Simulation summary

formula & symmetry & system & functional & result \\
\hline
U3Fe2NiAl3 & P-62m & - & DFT-LDA & near-Fermi-level density of states (DOS, window half-width ≈ 0.4 eV) 1.756 states/eV per atom; spin polarization near the Fermi level 33.63 %; highest spin moment of any atom 0.978 Bohr magnetons \\
Hf$_2$Ta$_3$Ge$_4$ & P2$_1$/c & - & r²SCAN-L & near-Fermi-level density of states (DOS, window half-width ≈ 0.4 eV) 0.365 states/eV per atom \\
Pt$_9$CuZn$_2$ & P4/mmm & Li$_{Zn}$, 1/8 substitution & r2SCAN meta-GGA & near-Fermi-level density of states (DOS, window half-width ≈ 0.4 eV) 0.722 states/eV per atom \\
BaCaGa$_2$Si$_2$ & P6$_3$/mmc & V$_{Ga}^{0}$, 36-site supercell & r²SCAN-L & near-Fermi-level density of states (DOS, window half-width ≈ 0.4 eV) 0.376 states/eV per atom \\
Na$_2$MgIrO$_4$ & P2/m & N$_{O}$ (6-fold site), 1/16 substitution & HSE06 hybrid DFT & near-Fermi-level density of states (DOS, window half-width ≈ 0.4 eV) 0.004 states/eV per atom; cell spin magnetic moment 5 Bohr magnetons; highest spin moment of any atom 0.744 Bohr magnetons \\
NaSr$_2$Ta$_3$O$_9$ & P$\bar{3}$m1 & V$_{Ta}^{0}$ (site 2 of 2), 30-site supercell & HSEsol & near-Fermi-level density of states (DOS, window half-width ≈ 0.4 eV) 0.224 states/eV per atom \\
Co4Ga3Sn & R-3m & Sb substituting for Sn, 1 in 4 & DFT-LDA & near-Fermi-level density of states (DOS, window half-width ≈ 0.4 eV) 0.691 states/eV per atom; spin polarization near the Fermi level 2.16 %; highest spin moment of any atom 0.490 Bohr magnetons \\
UMoC$_2$ & Pnma & - & HLE17 & near-Fermi-level density of states (DOS, window half-width ≈ 0.4 eV) 1.416 states/eV per atom \\